We ran r2SCAN+SOC on the (001) surface of LaRhGe (C2/m) (10.4 Å film) and found that its density of electronic states g(E) within roughly 0.2 eV on either side of the Fermi level is 0.524 states/eV per atom.

We ran r²SCAN on ordered In0.5Ga0.5P0.25As0.75 (Pm) and found that its calculated largest spacing between adjacent energy levels near the Fermi level is 0.538 eV and its calculated E_gap (HOMO-LUMO) is 0.538 eV.

When Zr substituting for Ca in CaYNi2As2 (P-3m1) (1 in 4) is calculated with r²SCAN, the lattice parameter a is 4.013 angstrom, the cell length c is 7.772 angstrom, the average nearest-neighbor distance at the 12-coordinate dopant site is 2.996 angstrom and the ΔV/V (per-atom volumes) is -3.371 %.

We ran HSE06 on the (110) face of Co4Pt3Pd2Ni (P4/mmm) (7.5 Å film) and found that its calculated VBM–CBM gap is 0.0 eV.